HNMe2 adsorbed on Si(100)-(2×1), with one H on each dimer atom, adsorbed without dissociation, 0.85/nm² / RPA@PBEsol//r2SCAN+rVV10 (remark: not checked against measurements) / adsorbate binding energy Eb (more negative = stronger binding): -0.22 eV